DFT results

Crystal; Symmetry; System; Functional; Result
ordered Cd0.5Hg0.5S0.5Se0.5; #160; biaxial ε∥ = -1%, (0001) plane; PET-MAD-S 1.6 (machine-learned potential); lowest optical phonon at the zone centre (negative if imaginary) 26.56 cm⁻¹
ordered Si0.25Ge0.75; #156; -; LDA; lowest optical phonon at the zone centre (negative if imaginary) 57.24 cm⁻¹
ordered PbS0.5Se0.5; #166; under 1.5 GPa; PBE; lowest optical phonon at the zone centre (negative if imaginary) 50.90 cm⁻¹
ordered Ga0.6Al0.4P; #160; -; PET-OMat-S (machine-learned potential); lowest optical phonon at the zone centre (negative if imaginary) 56.96 cm⁻¹
gamma-TiAl; P4/mmm; -1% uniaxial strain along [100]; PBE; lowest optical phonon at the zone centre (negative if imaginary) 261.3 cm⁻¹
rock salt InTe; -; uniaxial strain ∥ [001]: -2%; PBE; lowest optical phonon at the zone centre (negative if imaginary) 70.37 cm⁻¹
ordered Cd0.5Zn0.5Te; #156; uniaxial strain ∥ [11-20]: +0.75%; PET-MAD-S 1.6 (machine-learned potential); lowest optical phonon at the zone centre (negative if imaginary) 32.98 cm⁻¹
cubic VFeSb; -; -; PBEsol; lowest optical phonon at the zone centre (negative if imaginary) 223.1 cm⁻¹
ordered Sn0.6Si0.4; #160; -; MACE-MPA-0 (machine-learned potential); lowest optical phonon at the zone centre (negative if imaginary) 26.85 cm⁻¹
CdPbO2; P21/m; -; PBE+D3(BJ); lowest optical phonon at the zone centre (negative if imaginary) 41.81 cm⁻¹
ordered In0.125Al0.875; #123; -; PBEsol; lowest optical phonon at the zone centre (negative if imaginary) 92.54 cm⁻¹
L12 Fe3Al; -; -; vdW-DF; lowest optical phonon at the zone centre (negative if imaginary) 214.4 cm⁻¹
PtTe2; #164; ε = +3% along [0001], all other strain components zero; r²SCAN+D3(BJ); lowest optical phonon at the zone centre (negative if imaginary) 108.0 cm⁻¹
CaY6Ag; #187; -; SevenNet-l3i5 (machine-learned potential); lowest optical phonon at the zone centre (negative if imaginary) -54.85 cm⁻¹
ordered Cs0.5K0.5Br; #164; (0001)-plane biaxial strain: +1.5%, cell clamped out of plane; PBEsol; "lowest optical phonon at the zone centre (negative if imaginary) 48.94 cm⁻¹; mean electronic relative permittivity 2.623"
Li2TaPO6; #146; -; MACE-MPA-0 (machine-learned potential); lowest optical phonon at the zone centre (negative if imaginary) 185.2 cm⁻¹